First-principles data

evGW0 from r²SCAN predicts that chalcopyrite Ga2SbAs has a least direct gap by evGW0 of 1.15 eV. Measurements on GaAs0.5Sb0.5 (alloy, F-43m) find a band gap of 0.81 eV. r²SCAN+rVV10 gives monoclinic Bi2ZnTiMoO9 (Cm) a shear modulus of 45 GPa and a Young's modulus of 117 GPa. r²SCAN+rVV10 predicts that trigonal Ca7Cd2Se3S6 (P-3m1) has a formation energy of -2.06 eV per atom. r²SCAN gives hexagonal Be3TaN3 (P-6m2) a density of 7.45 g/cm³, an energy above competing phases of 98 meV/atom and a cohesive energy of 5.98 eV/atom. r²SCAN gives trigonal Ti4Pt2B9 (P3m1) an energy above competing phases of 82 meV/atom, a cohesive energy of 6.59 eV/atom and a states at Fermi level of 0.27 per eV per atom. r²SCAN+rVV10 predicts that hexagonal NaSc18S21 (P-62m) has a net magnetic moment of 0.00 μB per atom. r²SCAN predicts that tetragonal Cd2GaTaN4 (I-4) has a density of 7.80 g/cm³ and a cohesive energy of 4.49 eV/atom. GGA-PBEsol predicts that the (0001) surface of Zr2Ta3C4Bi2 (P-3m1) has a surface energy of 0.10 J/m². r²SCAN+rVV10 gives tetragonal CaBiO2Cl (I4mm) a bulk modulus of 51 GPa. r²SCAN gives the (112) surface of La2O3 (P42/nmc) a surface energy of 0.80 J/m². r²SCAN predicts that tetragonal BaTiP2 (P4/nmm) has a formation energy of -1.26 eV per atom. r²SCAN predicts that orthorhombic Ca2SiO4 (Pna21) has a formation energy of -3.31 eV per atom. In experiments on Ca2SiO4 (phase not stated), the formation enthalpy is -538 kcal/mol (298 K). r²SCAN gives tetragonal Ni2GaAl (P4/mmm) (slab: large) an adsorption energy of H by r2SCAN of -0.43 eV, an adsorption energy of CH3 by r2SCAN of 0.83 eV and an adsorption energy of H less that of CH3 by r2SCAN of -1.26 eV. r²SCAN predicts that a (10-12)-oriented trigonal HfW7N12 surface (P-31m) has a surface energy of 2.08 J/m². r²SCAN+rVV10 predicts that hexagonal RbPb4(AsO4)3 (P63) has a volume of 16.4 Å³ per atom. r²SCAN+rVV10 gives monoclinic BaRhIn (P21/c) a net magnetic moment of 0.00 μB per atom. r²SCAN gives orthorhombic Os2Ga5Si (Fmmm) a density of 8.96 g/cm³, an energy above competing phases of 285 meV/atom, a cohesive energy of 4.41 eV/atom and a states at Fermi level of 0.38 per eV per atom. r²SCAN gives a helium interstitial in monoclinic LuHf2Ta4N8 (P2/m) a binding energy of one added He atom of -0.56 eV, a volume that one added He atom takes up of 1.8 Å³ and a change of the cell's net moment with one He atom added of 0.00 μB. r²SCANh gives monoclinic Mg16TcAs7N24 (Pm) a volume of 12.0 Å³ per atom. HSE gives Ca2Al2O5 (Ima2) a calculated least direct gap of 5.31 eV. HSE06+D3 predicts that rhombohedral RbBiS2 (R-3m) has a formation energy of -0.91 eV per atom. r²SCAN gives RbUN2F (P4/mmm) a shear modulus of 68 GPa and a Young's modulus of 170 GPa. r²SCAN predicts that a (110)-oriented cubic MnFe6Si surface (Pm-3) has a surface energy of 2.21 J/m². r²SCAN+rVV10 predicts that Rb3BiSe3 (P213) has a density of 4.55 g/cm³, an energy above competing phases of -55 meV/atom and a cohesive energy of 3.00 eV/atom.